Computed values

When silica (P3221, No. 154) (at 9 GPa) is calculated with GGA-PBE, the enthalpy difference with respect to the P3121 structure is 0.000 meV per atom.